Computed values

According to r²SCAN, Au₇LaZn₅ (Imm2) has a colour parameter L* of 87, a CIELAB red-green coordinate a* of -1, a CIE b* of 6 and a chroma C* of 6.

At the r²SCAN level, In₂La₃Mg₃Pt (P6̄2m) shows a colour parameter L* of 81, a CIELAB red-green coordinate a* of -4, a CIE b* of 5 and a chroma C* of 6.

At the r²SCAN level, HoOs₂Si₂ (I4/mmm) shows a colour parameter L* of 67, a CIELAB red-green coordinate a* of 2, a CIE b* of 1 and a chroma C* of 2.

At the r²SCAN level, ordered CaPd₂Ge₀.₅Si₀.₅ (P3̄m1) shows a colour parameter L* of 75, a CIELAB red-green coordinate a* of 9, a CIE b* of 11 and a chroma C* of 14.

According to r2SCAN+rVV10, CuMnTe₂ (P4̄m2) has a colour parameter L* of 54, a CIELAB red-green coordinate a* of -12, a CIE b* of -7 and a chroma C* of 14.

At the r²SCAN level, AlGeZr₂ (P2₁/m) shows a colour parameter L* of 74, a CIELAB red-green coordinate a* of 0.00, a CIE b* of 1 and a chroma C* of 1.

At the r²SCAN level, Au2ZrGa (I4/mmm) shows a colour parameter L* of 81, a CIELAB red-green coordinate a* of 0.00, a CIE b* of 4 and a chroma C* of 4.

At the r2SCAN+rVV10 level, CaLaRh (P3m1) shows a colour parameter L* of 76, a CIELAB red-green coordinate a* of 2, a CIE b* of -1 and a chroma C* of 2.

According to r²SCAN, AlMoW₂ (P4₂/mmc) has a colour parameter L* of 81, a CIELAB red-green coordinate a* of -2, a CIE b* of 2 and a chroma C* of 2.

At the r²SCAN level, LuNi (Pnma) shows a colour parameter L* of 80, a CIELAB red-green coordinate a* of 1, a CIE b* of 4 and a chroma C* of 4.

According to r²SCAN, CaPdY₂ (P4/mmm) has a colour parameter L* of 81, a CIELAB red-green coordinate a* of 0.00, a CIE b* of 7 and a chroma C* of 7.

At the r²SCAN level, NbP (P6̄m2) shows a colour parameter L* of 76, a CIELAB red-green coordinate a* of 0.00, a CIE b* of 4 and a chroma C* of 4.

At the r2SCAN+rVV10 level, Y6GeSb2Se3 (C2/m) shows a colour parameter L* of 63, a CIELAB red-green coordinate a* of 2, a CIE b* of -3 and a chroma C* of 4.

At the r²SCAN level, AuCu₂Zn₂ (C2/m) shows a colour parameter L* of 87, a CIELAB red-green coordinate a* of 11, a CIE b* of 14 and a chroma C* of 18.

At the r²SCAN level, MoVW₁₄ (Cmmm) shows a colour parameter L* of 79, a CIELAB red-green coordinate a* of 0.00, a CIE b* of 3 and a chroma C* of 3.

According to r²SCAN, TaW₂ (Cmcm) has a colour parameter L* of 79, a CIELAB red-green coordinate a* of 2, a CIE b* of 3 and a chroma C* of 4.

According to r²SCAN, Cu₂Na₂S₃ (C2/m) has a colour parameter L* of 46, a CIELAB red-green coordinate a* of 5, a CIE b* of 5 and a chroma C* of 7.

According to r²SCAN, CoSrZn₃ (Pm3̄m) has a colour parameter L* of 75, a CIELAB red-green coordinate a* of 5, a CIE b* of 11 and a chroma C* of 12.

According to r2SCAN+rVV10, BaMgSb₂ (I4/mmm) has a colour parameter L* of 55, a CIELAB red-green coordinate a* of -1, a CIE b* of -15 and a chroma C* of 15.

According to r²SCAN, AuMg₅Zn₂ (I4/mcm) has a colour parameter L* of 94, a CIELAB red-green coordinate a* of 0.00, a CIE b* of 2 and a chroma C* of 2.

At the r²SCAN level, La₂Zn (C2/m) shows a colour parameter L* of 88, a CIELAB red-green coordinate a* of -3, a CIE b* of 1 and a chroma C* of 3.

According to r²SCAN, Ba₃In₄Rh₂ (C2/m) has a colour parameter L* of 77, a CIELAB red-green coordinate a* of -2, a CIE b* of 6 and a chroma C* of 7.

At the r²SCAN level, Fe₅MnTi₆ (Cmmm) shows a colour parameter L* of 82, a CIELAB red-green coordinate a* of 0.00, a CIE b* of -1 and a chroma C* of 1.

According to r²SCAN, CoFe₂Si (Immm) has a colour parameter L* of 76, a CIELAB red-green coordinate a* of 0.00, a CIE b* of 2 and a chroma C* of 2.